With HSE06 hybrid DFT, we obtain for HfZrRuN3 in P3m1 (remark: doubtful: it includes the strain energy of another functional's geometry) a heat of formation of -1.15 eV/atom.

With mBEEF, we obtain for Sc2Pd2PBiO2 in P4mm (remark: doubtful: it includes the strain energy of another functional's geometry) a heat of formation of -1.79 eV/atom.

Calculations on LaNi2Ge in R-3m with rSCAN (remark: doubtful: it includes the strain energy of another functional's geometry) yield a heat of formation of -0.56 eV/atom.

Calculations on KRhF6 in R-3 with GAM yield a heat of formation of -1.87 eV/atom.

Calculations on Sn3C in R-3m with r2SCAN meta-GGA yield a heat of formation of 0.73 eV/atom.

Calculations on Ni3Cu2Ge in Cmmm with r2SCAN meta-GGA yield a heat of formation of -0.11 eV/atom.

With DFT (PBEsol), we obtain for Mg6SnAl in P4/mmm a heat of formation of -0.08 eV/atom.

Calculations on Ca4TaNbN6 in C2 with optB88-vdW yield a heat of formation of -1.52 eV/atom.

Calculations on Ba2HfMnO6 in Fm-3m with r2SCAN meta-GGA (remark: not the ground state) yield a heat of formation of -3.10 eV/atom.

Calculations on CaZnSi in I41md with rVV10 yield a heat of formation of -0.39 eV/atom.

Calculations on Cu3InSnSe2 in R-3m with DFT (PBEsol) yield a heat of formation of -0.10 eV/atom.

Calculations on Sb2SeSTe in Cc with r2SCAN+D3(BJ) (remark: doubtful: it includes the strain energy of another functional's geometry) yield a heat of formation of -0.18 eV/atom.

With mBEEF, we obtain for HfPdCuIn in F-43m a heat of formation of -0.53 eV/atom.

Calculations on KTlAg4Nb2S8 in Pm with vdW-DF-C09 (remark: doubtful: it includes the strain energy of another functional's geometry) yield a heat of formation of -0.75 eV/atom.

Calculations on trigonal Mg3As2 with WC yield a heat of formation of -0.64 eV/atom. In the lab, Mg3As2 (phase not stated) shows a formation enthalpy of -88.8 kcal/mol (298 K).

With DFT (PBEsol), we obtain for BeHg2Zn2Se5 in I-4m2 a heat of formation of -0.47 eV/atom.

Calculations on RbTaSBr4 in C2 with PET-OMat-S+D3(BJ) (machine-learned potential) yield a heat of formation of -1.41 eV/atom.

Calculations on Ti3Ir2Pt in P4/mmm with revTPSS yield a heat of formation of -0.85 eV/atom.

With HSE06 hybrid DFT, we obtain for La6CoO12 in R-3 a heat of formation of -2.78 eV/atom.

Calculations on Hg3S2Se in Pmn21 with DFT-LDA yield a heat of formation of -0.25 eV/atom.

Calculations on Nb6WPt in I4/mmm with DFT (PBEsol) yield a heat of formation of -0.16 eV/atom.

Calculations on SrAgBr6 in P-1 with HSE06 hybrid DFT yield a heat of formation of -0.98 eV/atom.

With DFT (PBEsol), we obtain for B3AlAsSb3 in R3m a heat of formation of 0.37 eV/atom.

With WC, we obtain for MgSe2 in Pnnm a heat of formation of -0.84 eV/atom.